DFT results

crystal & symmetry & case & theory & remark & result \\
\hline
Nb2Mg4O9 & P-3c1 & Nb_Mg center, 4d site at (1/3, 2/3, 0.31) & DD-RSH-CAM & - & transition level above valence band (0/-1) 5.56 eV; transition level below conduction band (0/-1) 1.27 eV; transition level above valence band (-1/-2) 6.04 eV; transition level below conduction band (-1/-2) 0.79 eV; transition level above valence band (-2/-3) 6.60 eV; transition level below conduction band (-2/-3) 0.23 eV \\
monoclinic HfO2 & - & C_O–F_O & r2SCAN & C_O–F_O(+7) has rearranged away from the named sites; C_O–F_O(+7) may not be converged & metastable transition level above valence band (+7/+6) 1.63 eV \\
SnAu2BaS4 & C2221 & Al_Sn center, growth conditions giving the lowest defect formation energy & r2SCAN+rVV10 with HSE06 band edges & - & formation energy with Fermi level at valence band top (charge 0) 0.75 eV; formation energy with Fermi level at valence band top (charge -1) 0.80 eV \\
Si & - & Sn_Si–N_i & HSE06 & - & net spin moment (charge +1) 0 μB; net spin moment (charge 0) 1 μB; net spin moment (charge -1) 0 μB \\